HSE06 predicts that Sc on Hf's site in monoclinic HfO2 in P21/c (charge +1, spin 1, about C1 symmetry, nucleus: Sc with 7 O at 2.11 to 2.21 Å, part of the defect, 2.16 Å from the atom with the most spin) (remark: transition-metal guests' couplings missed their lab check; a lower, rearranged state exists) has a smallest-magnitude principal value of the ⁴⁵Sc hyperfine tensor of -11.0 MHz, a scandium-45 principal hyperfine parameter of second-largest magnitude of -12.1 MHz, a principal ⁴⁵Sc hyperfine coupling constant (largest in magnitude) of -12.9 MHz and a core-polarization contribution to the ⁴⁵Sc isotropic hyperfine coupling constant of 1.17 MHz. r2SCAN on HSE06 geometries predicts that the ($\mathrm{Au_{Si}}$ + $\mathrm{Sn_{Si}}$) complex in diamond cubic Si in Fd$\bar{3}$m, #227 (charge 0, spin 1/2, about Cs symmetry, nucleus: Si with 4 Si at 2.35 to 2.37 Å, 2.36 Å from the atom with the most spin, mean of 2 alike) has a spin density integrated over the atom's Voronoi cell of 0.035 electrons. HSE06 on r2SCAN+rVV10 geometries gives wurtzite AlN co-doped with Ti on 2.08% of cation sites and C on 2.08% of anion sites (stress-free, one Al$_{47}$TiCN$_{47}$ SQS, most favourable unconstrained ferroelectric reversal path identified in a cell of 48 f.u.) a calculated E$_{gap}$ (at the transition state) of 4.80 eV. r2SCAN+rVV10 predicts that the band of the scissor of CH2 bonded to two Mo and N (one mode per cell) at the reacting site after the step NMe2* → MeN=CH2* + H* (earlier: NMe2 is adsorbed alone) on pristine Mo(110) (A$_{cell}$ = 1.1 nm²) (remark: the product may have lower forms) has a contribution of the assigned motion to the band of 79 %. r2SCAN+rVV10 gives initially bare Ge(100), with buckled dimers (p(2×2)), after adsorbing 12.5 I per nm² (1.28 nm² cell) (remark: a lower structure may exist; a rebuilt layer, which a real surface needn't reach; this method missed its lab check on level shifts) a vacuum level offset between the modified and unmodified surfaces (modified minus unmodified), referenced to the bulk-like region of the slab of 0.96 eV. HSE06-D3//r2SCAN+rVV10 gives BF3 adsorbed on α-cristobalite SiO2(101) with 4.9 F per nm² (coverage 0.61 per nm², intact) (remark: not checked against measurements) an adsorption energy, negative when adsorption is favourable of -0.21 eV. r2SCAN molecular dynamics gives the recoil ejection of Mo from the surface of monolayer of MoS2, then modified (S replaced by Cl: 2.9 per nm²) (kick along the outward normal to the Mo atom, which has 4 Mo-S and 2 Mo-Cl bonds to the surface and lies 1.90 Å below the highest atom, 1.40 nm² cell at 0 K) (remark: not checked against measurements; it passes close to another atom) a threshold recoil energy for ejection of Mo as MoCl$_{2}$S of 11.9 eV. optB88-vdW//rev-vdW-DF2 gives HfHNF* dissociation to HfNF* + H* on the HfN(100) surface exposing both Hf and N (remark: this method puts whole depositions too far uphill) a ΔE$_{r}$ (each adsorbed species calculated separately) of 0.52 eV. rev-vdW-DF2 gives the reaction Rh(CH2CHCHCH2)(Cp)* + H* → Rh(CH2CHCHCH2)* + CpH* on Rh(211) precovered with 11.2 H per nm² (1.78 nm² cell) (remark: this method missed its lab check on clean surfaces' barriers; the barrier may be too low, as DFT didn't follow the whole path; DFT didn't follow the whole path) an energy barrier measured from the isolated adsorbed reactants of 0.73 eV. HSEsol gives the ($\mathrm{Mg_{Al}}$ + $\mathrm{Mg_{Al}}$) complex in α-Al$_{2}$O$_{3}$ in R$\bar{3}$c, #167 (most stable geometry for each charge state) (remark: the spin is unsure; not checked against measurements) an ε(0/+1) − E$_{v}$ of 0.14 eV, a pressure coefficient of the (+1/0) transition level relative to the valence band maximum of -8 meV/GPa and a pressure dependence of the (+1/0) level depth below E$_{C}$, d(E$_{C}$ − E$_{T}$)/dP of 58 meV/GPa. r2SCAN gives a single W impurity in hydrogenated a-SiC with 42% H (charge state 0, averaged over the lowest-energy site in each cell) (remark: this method missed its lab check; the glass is a bond-switching model) a nearest-neighbour distance from W of 1.69 Å. RPBE//rev-vdW-DF2 predicts that the reaction RuCl4* → RuCl3* + Cl* on Ru/Si-terminated CsCl-type RuSi(110) precovered with 16.5 Ru per nm² (0.97 nm² cell) (remark: the program warned about an electronic state) has an energy of the activated complex relative to the reactant in the gas phase of -4.87 eV and a ΔE$_{a}$,app (covered − clean), with gas-phase reference states of -2.86 eV. PBEsol ΔSCF on r2SCAN+rVV10 geometries predicts that a Cl atom (in Cl4Ta; bonded to Ta; accepting an H bond from O; one of 4 alike) of the adsorbed product of the step O-H* + TaCl5 → O-TaCl4* + HCl on amorphous Ta2O5 with 4.7 OH per nm² (coverage 0.79 per nm²) (remark: its lab check passed, but had no case like this; one small patch, and a learned potential made the glass; the surface is metastable, as it has a lower form; the product may have lower forms) has a binding energy E$_{b}$ of the chlorine 2p3/2 level with respect to the vacuum level of the surface without adsorbates (calibrated to one measured line) of 203.66 eV. r2SCAN gives F diffusion along the coincidence-site-lattice interface between Ir(111) and Ta-terminated WC-structured TaN(0001) (domain-matched at 16:13 surface unit cells, 13.9° twist, TaN carrying strains of 2.7% and 2.7%) (remark: this method missed its lab check; an idealized interface) an activation energy for migration of interstitial F along [$\bar{1}$01] of 3.75 eV and an activation energy for migration of interstitial F along [1$\bar{2}$1] of 3.75 eV. harmonic transition-state theory on RPBE//rev-vdW-DF2 gives CH$_{3}$F* → CH$_{3}$* + F* on Si-terminated HfSi(210) (b < c < a) (remark: a structure isn't fully relaxed) a log10 of the forward rate coefficient in s⁻¹ at 200 °C of 9.3, a log10 of the forward rate coefficient in s⁻¹ at 300 °C of 10.1, a log10 of the forward rate coefficient in s⁻¹ at 400 °C of 10.6, a 300 °C reverse rate constant per site at unit coverages, log10(k/s⁻¹) of -3.4 and a log10 of the reaction probability per gas-surface collision at 300 °C of -4.0. HISS gives interstitial F in amorphous In-Ga-Zn oxide (In:Ga:Zn = 2:2:1) (at a site where it rests at charge -1 as a fluoride ion, with F bonded to Zn at 2.00 Å, In at 2.23 Å, In at 2.30 Å, Fermi level at the conduction band minimum, against ½F2) (remark: a learned potential made the glass; not checked against measurements; one site in one model) an E$_{form}$, charge state -1 of -4.60 eV. HSE06 predicts that $\mathrm{Re_{Al}}$ in normal spinel MgAl$_{2}$O$_{4}$ has a highest stable defect charge state of 3 e. BEEF-vdW on rev-vdW-DF2 geometries predicts that an ordered monolayer of the carboxylic acid C19H38O2 (R-COOH → RCOO* + ½ H2, R = octadecyl) on bare CoSi2(111), ending in a Si-Co-Si trilayer (remark: this kind of calculation missed its lab check) has a SAM packing density with the lowest energy per adsorbate (3.28 vs 4.1 vs 5.47) of 4.10 molecules/nm². optB88-vdW//rev-vdW-DF2 gives TaCl5 adsorbed on Al-terminated Al3Ta(110) precovered with 7.2 CH3 per nm² (1.4 nm² cell) (remark: the same calculation in rev-vdW-DF2 missed its lab check on clean surfaces; an adsorbed state may be short-lived; the layer has a lower arrangement that the search missed) a surface binding energy of the adsorbate, E$_{b}$ (negative if bound) of -0.63 eV. rev-vdW-DF2//r2SCAN+rVV10 predicts that the reaction B(CH3)3(g) → B(CH3)2* + CH3* (dissociative adsorption) at two bonded surface atoms (bare C and bare C) on otherwise hydrogen-terminated diamond(110) (lateral cell area of 1.07 nm²) (remark: r2SCAN+rVV10 missed its lab check on barriers; a higher saddle may lie on the way) has an activation barrier from the adsorbed state of 1.21 eV, a ΔE$_{TS}$ with reactants at infinite separation as reference of 0.79 eV, a ΔE‡_rev of 1.44 eV and an overall kinetic barrier (largest cumulative energy climb between any state and a later one) of 1.21 eV. r2SCAN+rVV10 gives Ta(NtBu)(NEt2)3 adsorbed on 4H-SiC(0001), with one H on each top Si atom (coverage 0.64 × 10¹⁴ cm⁻², molecular state) a Q$_{Bader}$(adsorbate), net of -0.02 e and a vacuum level shift upon adsorption of -0.14 eV. r2SCAN predicts that an O atom (bonded to 2 In and 2 Zn; 3.69 Å from the defect) at an O vacancy with one H 2.1 Å away (charge -1; as H on metal; the missing O was bonded to 2 Ga and 1 Zn; the metals nearest to the vacant site are Ga at 1.4 Å, Ga at 1.4 Å, Zn at 2.1 Å, In at 3.1 Å and Zn at 3.1 Å) in amorphous In-Ga-Zn oxide (In:Ga:Zn = 1:1:2) (remark: such values missed their lab check; a learned potential made the glass; metals trap two of the electrons, and in HSE06 such forms are almost never as stable as charge +1) has a ¹⁷O QCC (C_Q) of -2.69 MHz and a quadrupolar asymmetry of 0.20. r2SCAN-D4/SMD//B3LYP-D4 gives the aqueous cleavage of the Si-P bond of SiF3-PH2 (a cluster model of phosphorus-doped silicon) by HF (associative pathway, 3 additional explicit waters, etchant concentration 1 mol/L) (remark: this method missed its lab check) a ΔG(separated reactants → reactant complex) at 25 °C of 33.3 kJ/mol, a G(TS1) − ΣG(isolated reactants) at 25 °C (Si–F bond formation and 2 H transfers) of 29.0 kJ/mol, a ΔG for forming the first intermediate, an adduct, from the separate reactants at 25 °C of 1.1 kJ/mol, a TS2 free energy vs. free reactants (2 H transfers, 25 °C) of 20.0 kJ/mol, a Gibbs free energy of the second intermediate (adduct) relative to the separated reactants at 25 °C of -22.5 kJ/mol and a G(TS3, Si-O forming) − G(separated reactants) at 25 °C of -13.5 kJ/mol. r2SCAN with half a core hole gives an O atom (neighbours Zn at 1.99 Å (which has 4 O), In at 2.11 Å (6 O), Zn at 2.16 Å (5 O), In at 2.20 Å (6 O)) in amorphous In-Zn-O with In:Zn = 1:3 (defect-free, quenched sample 5, rearranged to a lower-energy structure, broadened by 1 eV, energy axis aligned to the experimental ZnO peak) (remark: not checked against measurements; a learned potential made the glass) a maximum cross-section σ$_{max}$ of the 1st of 2 O K-edge absorption peaks of 1.02 Mb and an O K-edge XAS intensity at the top of peak 2 of 2 (as a cross section) of 1.18 Mb.